MnIrCu₂ (space group I4/mmm); DFT (LDA) (remark: doubtful: it includes the strain energy of another functional's geometry); formation energy per atom 0.18 eV atom⁻¹